Simulation summary

We ran SOGGA on intermetallic Mo₂Co₃Al (Cmmm, #65) and found that its density of states within about 0.2 eV of the Fermi energy is 0.803 states/eV per atom. When intermetallic SrPtCd₆ (P4/mmm, #123) (in the SrPtIn₆ lattice) is calculated with OFR2, the density of states within about 0.2 eV of the Fermi energy is 0.535 states/eV per atom. When Sn₆CSe₂ (C2/m, #12) is calculated with TM, the density of states within about 0.2 eV of the Fermi energy is 0.357 states/eV per atom. We ran rMS-RPBEl on intermetallic Cr₂Mn₃Al (P4/mmm, #123) (at p = 10 GPa) and found that its density of states within about 0.2 eV of the Fermi energy is 0.481 states/eV per atom. When A15 V₃Sn is calculated with GGA-PBEsol, the density of states within about 0.2 eV of the Fermi energy is 1.627 states/eV per atom. When NbHfB₂ (niobium hafnium boride) (Amm2, #38) (in the NbMoB₂ lattice) is calculated with r²SCAN, the density of states within about 0.2 eV of the Fermi energy is 0.316 states/eV per atom and the avg. Fermi velocity vF is 5.606 10⁵ m/s. We ran DFT-LDA on PtCo₃B₂ (platinum cobalt boride) (Fmm2, #42) and found that its density of states within about 0.2 eV of the Fermi energy is 1.231 states/eV per atom, its spin polarisation of the electronic states near the Fermi level is -53.90 % and its highest spin moment of any atom is 0.872 Bohr magnetons. When intermetallic Nb₆MoPd (I4/mmm, #139) is calculated with SOGGA, the density of states within about 0.2 eV of the Fermi energy is 0.768 states/eV per atom. We ran N12 on Ti2Sn (P63/mmc) (+1.2% biaxial strain in the (10-10) plane) and found that its density of states within about 0.2 eV of the Fermi energy is 0.676 states/eV per atom, its E_strain is 3.444 meV/atom and its average in-plane stress (tensile positive) is 2.933 GPa. We ran MS-PBEl on intermetallic Ta₂CoAl₄ (Cm, #8) and found that its density of states within about 0.2 eV of the Fermi energy is 0.394 states/eV per atom, its spin polarisation of the electronic states near the Fermi level is -4.17 % and its highest spin moment of any atom is 1.391 Bohr magnetons. We ran GGA-PBEsol on NiCu3Al3 (R3m) and found that its density of states within about 0.2 eV of the Fermi energy is 0.404 states/eV per atom. We ran GGA-PBEsol on Mg₂Pt₄B (magnesium platinum boride) (Cmmm, #65) (at p = 9 GPa) and found that its density of states within about 0.2 eV of the Fermi energy is 0.288 states/eV per atom.